Computed values

LDA run on OsOCl2 (Immm), sheet, 3 layers finished: near-Fermi-level density of states (DOS, window half-width ≈ 0.2 eV) = 0.220 states/eV per atom
MACE-MPA-0 (machine-learned potential) run on CsRbCd2SbAs (Imm2) finished: formation energy = -0.40 eV atom⁻¹
LDA run on NaAg2InCl6 (R3), point defect Pb_In, 1/4 substitution (remark: doubtful) finished: net spin magnetisation per cell = 0.000 μB, largest single-site spin moment (m_max) = 0.000 μB
PBEsol run on Ca4Mg(110) slab (I4/m), 6.8 Å thick film finished: surface energy per unit area = 0.54 J/m2
r²SCAN-L run on tetragonal YSi2 finished: near-Fermi-level density of states (DOS, window half-width ≈ 0.2 eV) = 0.424 states/eV per atom
r²SCAN run on AuSnSb (P213), (001) surface, 10.0 Å film finished: mean nearest-neighbor separation = 2.700 Å, distance between the top and bottom atomic planes of the slab = 7.963 Å, shortest nearest-neighbor distance = 2.655 Å
OFR2 run on Pd2SeS (P4_2) finished: near-Fermi-level density of states (DOS, window half-width ≈ 0.4 eV) = 0.425 states/eV per atom
r²SCAN run on Ag4Cu(101) slab (P4/mmm), 8.4 Å thick film finished: surface energy per unit area = 1.14 J/m2